Computed values

Compound	Case	Functional	Remark	Result
ferroelectric o-phase (Pca21) Hf0.5Zr0.5O2 (001) layer between two grounded O-terminated IrO2 (100) contacts	8 cation planes thick, ordered alloy, rutile IrO2 strained to fit the film, abrupt single-domain model, polarization counted from cubic fluorite, with 1/2 O added and 1/2 H added for each outermost cation at its top interface	RPBE on r2SCAN+rVV10 geometries	not checked against measurements; sensitive to spin	difference in electron barrier height averaged over both contacts (upward minus downward polarisation) 0.88 eV
MFM capacitor at V = 0 (film: Pca21 Hf0.5Zr0.5O2 (111), both electrodes: Ru (0001))	6 cation planes thick, ordered alloy, hcp Ru strained to fit the film, abrupt single-domain model, polarization counted from cubic fluorite, with Mo in place of the metal of the electrode's first plane at its top interface	TASK on r2SCAN+rVV10 geometries	not checked against measurements	difference in electron barrier height averaged over both contacts (upward minus downward polarisation) -0.09 eV
parallel-plate capacitor of wurtzite-type Al0.67Sc0.33N(0001) with both Mo(110) plates grounded	8 cation planes thick, ordered alloy with zigzag chains of the rarer cation, bcc Mo strained to fit the film, single domain, with Ti in place of the metal of the electrode's first plane at its top interface	PBEsol on r2SCAN+rVV10 geometries	not checked against measurements; an interface reacted	difference in electron barrier height averaged over both contacts (upward minus downward polarisation) -0.05 eV
a shorted capacitor of wurtzite Al0.67Sc0.33N (0001) on Mo(110) and under Ti-ended TiN(111)	8 cation planes thick, ordered alloy with zigzag chains of the rarer cation, bcc Mo and rock-salt TiN strained to fit the film, abrupt single-domain model	RPBE on r2SCAN+rVV10 geometries	not checked against measurements; the top electrode is strained by up to 5.6%	difference in electron barrier height averaged over both contacts (upward minus downward polarisation) 0.35 eV; areal energy difference ΔE/A (polarised up minus polarised down) 0.80 J/m2
Pca2_1 Hf0.5Zr0.5O2(111) ferroelectric capacitor with Ir(111) electrodes under short-circuit boundary conditions	6 cation planes thick, ordered alloy, fcc Ir strained to fit the film, abrupt single-domain model, polarization counted from cubic fluorite, with 1/2 O removed for each outermost cation at its top interface	r2SCAN+rVV10	not checked against measurements	difference in electron barrier height averaged over both contacts (upward minus downward polarisation) -0.11 eV; areal energy difference ΔE/A (polarised up minus polarised down) 0.03 J/m2; top-electrode voltage needed to cancel the built-in energy bias between the two polarities, to first order -0.05 V
a shorted capacitor of tetragonal (P4mm) PbZr0.5Ti0.5O3 (001) between Co-ended CoAl(001) electrodes	16 cation planes thick, ending in (Zr,Ti)O2 below and PbO above, ordered alloy, CsCl-type CoAl strained to fit the film, abrupt single-domain model	PBEsol on r2SCAN+rVV10 geometries	not checked against measurements; sensitive to spin; a band edge is near the Fermi level in r2SCAN+rVV10, so carriers may spill into the film	difference in electron barrier height averaged over both contacts (upward minus downward polarisation) 0.06 eV
MFM capacitor at V = 0 (film: Pca21 Hf0.5Zr0.5O2 (001), both electrodes: Mo (110))	8 cation planes thick, ordered alloy, bcc Mo strained to fit the film, single domain, polarization counted from cubic fluorite, with Si in place of all the outermost cations at its top interface	LDA on r2SCAN+rVV10 geometries	not checked against measurements; an interface reacted	difference in electron barrier height averaged over both contacts (upward minus downward polarisation) -0.34 eV
ferroelectric orthorhombic (Pca2_1) Hf0.5Zr0.5O2(001) sandwiched between short-circuited Si-terminated CoSi2(001) electrodes	8 cation planes thick, ordered alloy, fluorite-type CoSi2 strained to fit the film, abrupt single-domain model, polarization counted from cubic fluorite, with 1/2 F added for each outermost cation at its top interface	r2SCAN+rVV10	not checked against measurements; the electrode is strained by up to 5.1%; an electrode reconstructed	difference in electron barrier height averaged over both contacts (upward minus downward polarisation) -0.03 eV; areal energy difference ΔE/A (polarised up minus polarised down) 0.47 J/m2; top-electrode voltage needed to cancel the built-in energy bias between the two polarities, to first order -0.43 V
ferroelectric o-phase (Pca21) Hf0.5Zr0.5O2 (001) layer between two grounded Ti-terminated TiN (111) contacts	8 cation planes thick, ordered alloy, rock-salt TiN strained to fit the film, abrupt single-domain model, polarization counted from cubic fluorite, with 1/2 H added for each outermost cation at its top interface	TASK on r2SCAN+rVV10 geometries	not checked against measurements	difference in electron barrier height averaged over both contacts (upward minus downward polarisation) 0.63 eV
a shorted capacitor of wurtzite Al0.67Sc0.33N (0001) between Pt(111) electrodes	8 cation planes thick, ordered alloy with zigzag chains of the rarer cation, fcc Pt strained to fit the film, single domain, with 1/3 F added for each outermost cation at its top interface	TASK on r2SCAN+rVV10 geometries	not checked against measurements; an interface reacted	difference in electron barrier height averaged over both contacts (upward minus downward polarisation) -0.88 eV
MFM capacitor at V = 0 (film: Pca21 Hf0.5Zr0.5O2 (001), both electrodes: W (110))	8 cation planes thick, ordered alloy, bcc W strained to fit the film, single domain, polarization counted from cubic fluorite, with Ge in place of all the outermost cations at its top interface	r2SCAN+rVV10	not checked against measurements; an interface reacted	difference in electron barrier height averaged over both contacts (upward minus downward polarisation) -0.98 eV; areal energy difference ΔE/A (polarised up minus polarised down) -0.10 J/m2; top-electrode voltage needed to cancel the built-in energy bias between the two polarities, to first order 0.10 V
a shorted capacitor of polar (Pca21) ZrO2 (001) between Ti-ended TiN(111) electrodes	8 cation planes thick, rock-salt TiN strained to fit the film, abrupt single-domain model, polarization counted from cubic fluorite, with 1 O added for each outermost cation at its top interface	RPBE on r2SCAN+rVV10 geometries	not checked against measurements	difference in electron barrier height averaged over both contacts (upward minus downward polarisation) 0.10 eV; areal energy difference ΔE/A (polarised up minus polarised down) -0.24 J/m2